[DFT (LDA)] Rh2O3(III)-type indium oxide, O(i)^0, supercell size: 40 atoms, chemical potential limit: O-rich (remark: doubtful: it includes the strain energy of another functional's geometry): formation enthalpy = 1.31 eV
[PET-OMat-S (machine-learned potential)] rhombohedral ordered CdS0.5Se0.5 (space group R3m), V(S)^0 (site 1 of 2), relative to the pure elements, supercell of 32 atoms: formation enthalpy = 2.67 eV
[vdW-DF-cx] orthorhombic calcium platinum oxide CaPtO3 (space group Cmcm), Ca(Pt)^0, relative to the pure elements, supercell of 30 atoms (remark: doubtful: it includes the strain energy of another functional's geometry): formation enthalpy = -3.18 eV
[DFT-PBE] tetragonal TlI (thallium iodide) (space group I4/mmm), Tl(i)^0, biaxially strained by +1% in the (001) plane, supercell of 32 atoms, iodine-rich (remark: doubtful): formation enthalpy = 2.92 eV
[DFT-PBE] monoclinic zirconia (space group P21/c), Zr(i)^0, supercell size: 24 atoms, chemical potential limit: O-rich: formation enthalpy = 14.33 eV
[DFT-PBE] trigonal ordered MoS0.5Te1.5 (space group P3m1), V(Mo)^0 (next to 3 S and 3 Te), relative to the pure elements, supercell of 24 atoms (remark: doubtful: it includes the strain energy of another functional's geometry): formation enthalpy = 3.66 eV
[PET-OMAD-S (machine-learned potential)] orthorhombic ordered Ta0.5Nb0.5C (space group Pmma), Nb(Ta)^0, relative to the pure elements, supercell of 32 atoms: formation enthalpy = 0.09 eV
[MACE-MPA-0 (machine-learned potential)] orthorhombic Sn2HfGeO8 (space group Cmm2), V(Sn)^0 (site 2 of 2), relative to the pure elements, supercell of 24 atoms (remark: doubtful): formation enthalpy = 10.98 eV
[DFT-PBEsol] Ba2CuO2Cl (space group R-3m), neutral Cl vacancy, 24-atom cell, from the pure elements: formation enthalpy = 4.49 eV
[PBE+D3(BJ)] trigonal titanium platinum sulfide TiPtS4 (space group P-3m1), Ti(S)^0 (next to 3 Ti), relative to the pure elements, supercell of 24 atoms: formation enthalpy = 3.11 eV
[PET-OMAD-S (machine-learned potential)] orthorhombic Pt-Ga compound Pt5Ga3 (space group Cmmm), V(Pt)^0 (next to 6 Ga and 7 Pt), supercell size: 32 atoms, chemical potential limit: Ga-rich: formation enthalpy = 0.04 eV
[DFT-PBEsol] InAl4Sb5 (space group P1), neutral Sb vacancy (site 3 of 5), 30-atom cell, from the pure elements (remark: doubtful): formation enthalpy = 2.78 eV